Q: What does DFT (r2SCAN) give for orthorhombic SrIrO3 [Cmcm]?
A: The Ir-site Vzz is 5.62 ×10²¹ V/m² and the EFG asymmetry (Ir) is 0.68.

Task: estimate the DFT (r2SCAN) result for hexagonal Sr4Ta2O9 [P6_3/m].
Answer: electron polaron mass 3.5 mₑ

Q: What does DFT (r2SCAN) give for orthorhombic BaSi6ON8 [Imm2] (remark: signs depend on the cell's orientation)?
A: The linear electro-optic coefficient r51 is -0.25 pm/V and the linear electro-optic coefficient r13 is 0.04 pm/V.

Task: estimate the r2SCAN+rVV10 result for HgZn2Se3 [Cc].
Answer: r.m.s. amplitude of vibration of mercury parallel to the a axis at 298 K 0.160 Å, √⟨u_b²⟩ of Hg at 298 K 0.162 Å, r.m.s. amplitude of thermal vibration of Hg along the c-axis at T = 298 K 0.169 Å, r.m.s. amplitude of vibration of zinc parallel to the a axis at 298 K 0.124 Å, √⟨u_b²⟩ of Zn at 298 K 0.122 Å and r.m.s. amplitude of thermal vibration of Zn along the c-axis at T = 298 K 0.123 Å

Task: estimate the HSE06 + spin-orbit coupling result for orthorhombic Cu2ZnGeSe2S2 [Fmm2].
Answer: Seebeck coefficient at zero doping and 600 K with 1/τ(E) ∝ DOS(E) -912 μV K⁻¹ and Seebeck coefficient at zero doping and 900 K with 1/τ(E) ∝ DOS(E) -604 μV K⁻¹

Q: What does r2SCAN + spin-orbit coupling give for tetragonal Hf2FePt9 [P4/mmm]?
A: The MAE/V is 0.15 MJ/m³ and the anisotropy energy E_ani is 0.18 meV per magnetic atom.

Q: What does r2SCAN + spin-orbit coupling give for electrons in InSbTe2 [R3m] (remark: The undoped crystal's own electrons and holes change the coefficient by 10 μV/K or more up to 10²⁰ per cm³ at 300 K, up to 10²⁰ at 600 K and up to 10²⁰ at 900 K, and the second set's often at heavier doping and lower temperature too. Those values, of which some even have their sign reversed, hang on the overlap, and on giving electrons and holes the same relaxation time. r2SCAN can close a real gap. HSE06 gives these bands no gap)?
A: The thermoelectric power at 900 K and a carrier density of 1e+18 cm⁻³ is 0 μV K⁻¹ and the thermoelectric power at 900 K and a carrier density of 1e+19 cm⁻³ is -5 μV K⁻¹.

Task: estimate the DFT (r2SCAN) result for tetragonal LaMgCoGe2 [I-4m2].
Answer: magnitude of CQ(Mg) 1.45 MHz, highest ν_NQR(Mg) 0.418 MHz, Co-site Vzz 5.29 ×10²¹ V/m², EFG asymmetry (Co) 0.74, magnitude of CQ(Co) 53.8 MHz and highest ν_NQR(Co) 10.8 MHz

Task: estimate the r2SCAN+U result for monoclinic Ba2CuMo2F14 [C2/c].
Answer: distance to the convex hull 49 meV atom⁻¹

Q: What does r2SCAN+rVV10 give for Pnma LaCrO3(110) on P42/m La2Pd2O5(110)?
A: The work of separation W_sep is 1.71 J/m², the minimum atom–atom distance between film and substrate is 2.35 Å and the interface dipole (ID) is 0.65 eV.

Task: estimate the r2SCAN + spin-orbit coupling result for monoclinic Hf4Fe2Al5 [P2/m].
Answer: MAE/V 0.68 MJ/m³ and anisotropy energy E_ani 0.41 meV per magnetic atom

Task: estimate the DFT (r2SCAN) result for La2IrCu2 [C2/m].
Answer: Ir-site Vzz -31.2 ×10²¹ V/m², EFG asymmetry (Ir) 0.77, magnitude of CQ(Ir) 615 MHz and highest ν_NQR(Ir) 336 MHz

Task: estimate the DFT (r2SCAN) result for cubic Pt2NiAl [Fm-3m].
Answer: Curie-Weiss temperature θCW 43 K

Task: estimate the r2SCAN + spin-orbit coupling result for tetragonal Y2FeAlC [P4/mmm].
Answer: local orbital moment on Fe for spin quantisation along the a axis 0.028 Bohr magnetons

Q: What does DFT (r2SCAN) give for Pd2Cu5Au2 [C2/m]?
A: The Au-site Vzz is 4.33 ×10²¹ V/m² and the EFG asymmetry (Au) is 0.88.

Q: What does r2SCAN+U+rVV10 give for monoclinic Co3TeO8 [C2/m]?
A: The avg. Bader vol. (Co) is 7.2 Å3, the avg. Bader vol. (Te) is 8.9 Å3 and the avg. Bader vol. (O) is 12.0 Å3.